DFT results

Compound, Space group, Theory, Volume per atom [Å^3/atom]
triclinic Na₂Fe(CO₃)₂, "P1̄, No. 2", r²SCAN+U, 11